Computed values

crystal & case & theory & remark & result \\
\hline
clean amorphous Al$_2$O$_3$ surface & reaction AlCl3(PMe3)2* + 3 H* (on O) → Al vacancy holding 3 H + AlCl3(PMe3)2(g) at a top Al atom (originally bonded to 3 O), 1.11 nm² surface cell & RPBE//r2SCAN+rVV10 & not checked against measurements; a state may be metastable; crowded by its periodic images; one patch of a glass that a learned potential made & ΔE$_{des}$ of the etch product -0.26 eV \\
hydroxylated monoclinic ZrO2(001), with 7.5 bridging OH per nm² & N atom (in C6H16HfN2; bonded to 2 C and Hf) of the adsorbed product of the step O-H* + O-Hf(NEtMe)3* → (O)2Hf(NEtMe)2* + HNEtMe (earlier: Hf(NEtMe)4 binds at O-H and loses NEtMe as HNEtMe), coverage 0.93 per nm² & HSE06 ΔSCF on r2SCAN+rVV10 geometries & its lab check passed, but had no case like this; the product may have lower forms & N 1s binding energy (referenced to the vacuum level of the adsorbate-free surface, calibrated to one measured line) 402.65 eV \\
aqueous cleavage of the Ti-N bond of Ti(OOH)(OH)2-NHTi(OH)3 (a cluster model of titanium nitride in peroxide) by F⁻ & pathway with the entering group first bound to the metal, at 1 M etchant with 3 more explicit waters & ωB97M-V/SMD//B3LYP-D4 & this method missed its lab check; includes the metal's uptake of water; the metal may hold too few waters; forms with a further bridge, which can be much lower, were left out & Gibbs free energy of the reactant complex relative to the separated reactants at 25 °C 1.2 kJ/mol; G(TS1) − G(separated reactants) for Ti–F formation at 25 °C 15.2 kJ/mol; Gibbs energy with respect to the infinitely separated reactants of the intermediate with the bond intact and a new group other than water coordinated to the metal at 25 °C -31.3 kJ/mol; free energy of the second transition state (Ti–N bond breaking) relative to the isolated reactants at 25 °C -10.3 kJ/mol; Gibbs energy ΔG of the post-reactive complex relative to the reactants at infinite separation (25 °C) -112.1 kJ/mol \\
amorphous Ga-Zn mixed oxide with a molar Ga-to-Zn ratio of 5:1 & Zn atom (bonded to 3 O; to 4 O without the defect; 2.64 Å from the defect) at an O vacancy holding one H (charge +1; as H on metal; the missing O was bonded to 2 Ga and 1 Zn; nearest metals Ga at 2.0 Å, Ga at 2.0 Å, Zn at 2.6 Å, Ga at 3.1 Å and Ga at 3.3 Å) & DFT (r2SCAN) & not checked against measurements; a learned potential made the glass; without the cell's charged background, about 0.2 eV higher per unit of positive charge; with the core hole its sign may differ & initial-state contribution to the Zn 1s binding energy shift from the average over Zn atoms in the defect-free film 0.93 eV; initial-state contribution to the Zn 1s binding energy shift, referenced to the same atom with no defect present 0.66 eV \\